Simulation summary

strontium fluoride (Fm3̄m), CaF2-type, under uniaxial tensile stress along [111]
functional: r2SCAN meta-GGA
volumetric strain at a tensile strain of 15%: 7.2 %
volumetric strain at a tensile strain of 17.5%: 8.8 %
volumetric strain at a tensile strain of 20%: 10.4 %

scandium trialuminide (Pm3̄m), L1_2 structure, at 8 GPa hydrostatic pressure, uniaxial tension along [100], other stresses relaxed, stress and strain measured from the pressurized state
functional: r2SCAN meta-GGA
volumetric strain at a tensile strain of 15%: 9.4 %